Computed values

We ran HSE03 on a (100)-oriented film of manganese cobalt fluoride MnCoF$_4$ (~10 Å slab cut parallel to the {110} planes of the tetragonal parent structure) (remark: not the ground state) and found that its magnetic moment is 1.33 μ_B/atom. We ran r2SCAN+rVV10 on the (1 1 1) facet of L12 MnPt$_3$ (11.2 Å thin film) and found that its magnetic moment is 1.19 μ_B/atom. We ran DFT (PBE) on the Mn-Co-Fe-Ni compound MnCoFe$_3$Ni$_3$ [P$\bar{4}$m2] and found that its magnetic moment is 1.77 μ_B/atom. When the (1 0 0) facet of Ru-Co compound RuCo$_2$ [C2/m] (9.0 Å thin film) is calculated with DFT-LDA, the magnetic moment is 0.94 μ_B/atom. We ran DFT (PBE) on the (10$\bar{1}$0) facet of manganese platinum telluride MnPtTe$_2$ [P$\bar{3}$m1] (14.8 Å thin film) and found that its magnetic moment is 1.02 μ_B/atom. We ran rVV10 on dhcp cobalt metal [P6$_3$/mmc] and found that its magnetic moment is 1.60 μ_B/atom. Experiment gives Co (hexagonal) a saturation moment per atom of 1.715 μB (saturation moment at 0 K). When the (1 0 0) facet of strontium copper manganese arsenide SrCuMnAs$_2$ [I$\bar{4}$m2] (4.0 Å thin film) is calculated with DFT (PBEsol), the magnetic moment is 0.80 μ_B/atom. When the Mn-Fe compound MnFe$_2$ [Fmmm] is calculated with DFT (PBE), the magnetic moment is 1.72 μ_B/atom. We ran HSE06 hybrid DFT on the barium cobalt oxide BaCoO$_2$ [P3$_1$21] and found that its magnetic moment is 0.75 μ_B/atom. We ran WC on bcc elemental iron [Im$\bar{3}$m] and found that its magnetic moment is 2.14 μ_B/atom. In experiments on it, the saturation moment per atom is 2.22 μB (ground state). When the manganese iron gallium arsenide Mn$_3$Fe$_3$GaAs [P$\bar{4}$m2] is calculated with DFT (PBE), the magnetic moment is 1.49 μ_B/atom. We ran DFT (PBE) on the (1 0 0) facet of vanadium niobium oxide VNbO$_4$ [I$\bar{4}$m2] (3.9 Å thin film) and found that its magnetic moment is 0.30 μ_B/atom. We ran r2SCAN meta-GGA on the titanium vanadium tantalum oxide TiV$_2$TaO$_8$ [Pm] and found that its magnetic moment is 0.25 μ_B/atom. We ran DFT (PBE) on the (0001) surface of C40 VSi2 [P6422] (8.5 Å film) and found that its magnetic moment is 0.24 μ_B/atom. When the (11$\bar{2}$0) facet of Co-Ag compound CoAg [R$\bar{3}$m] (8.1 Å thin film) is calculated with WC, the magnetic moment is 0.88 μ_B/atom. We ran DFT-LDA on the (1 0 0) facet of rutile vanadium(IV) oxide (6.8 Å thin film) and found that its magnetic moment is 0.23 μ_B/atom. When the (11-20) surface of MnHgTe2 [R3m] (6.8 Å film) is calculated with DFT (PBEsol) (remark: not the ground state), the magnetic moment is 1.24 μ_B/atom. We ran DFT-LDA on the (110) surface of Fe3Al [Fm-3m] (8.1 Å film) and found that its magnetic moment is 1.58 μ_B/atom. When the (1 0 0) facet of Fe-Co-Ni compound Fe$_3$Co$_2$Ni [Cmmm] (7.6 Å thin film) is calculated with DFT (PBEsol), the magnetic moment is 2.09 μ_B/atom. We ran HSE06 hybrid DFT on the dysprosium tantalum niobium oxide Dy$_2$TaNbO$_8$ [P2] and found that its magnetic moment is 0.83 μ_B/atom. When the (0 0 1) facet of dipotassium manganese tetrafluoride (K$_2$MnF$_4$) [I4/mmm] (19.7 Å thin film) is calculated with rSCAN, the magnetic moment is 0.71 μ_B/atom. We ran DFT (PBE) on the (11$\bar{2}$0) facet of manganese zinc telluride MnZnTe$_2$ [R3m] (4.3 Å thin film) (remark: not the ground state) and found that its magnetic moment is 1.25 μ_B/atom. We ran r2SCAN meta-GGA on the niobium vanadium tin oxide NbVSn$_2$O$_8$ [Immm] and found that its magnetic moment is 0.17 μ_B/atom. We ran DFT (PBE) on the (10$\bar{1}$0) facet of L11 NiCu [R$\bar{3}$m] (5.1 Å thin film) (remark: doubtful) and found that its magnetic moment is 0.21 μ_B/atom.